monoclinic HfO2 (#14), migration of the P interstitial, q=+5
functional: r2SCAN
barrier to migration along the (1 0 0) plane: 2.34 eV
upper-bound migration barrier for 3D percolation: 3.40 eV